Calculations on a neutral indium vacancy defect (Vac_In) (site 2 of 2) in ordered Sc0.375In0.25Al0.375N in No. 156 (48-atom supercell, elemental reference states) with r2SCAN+rVV10 yield a formation energy of 6.46 eV.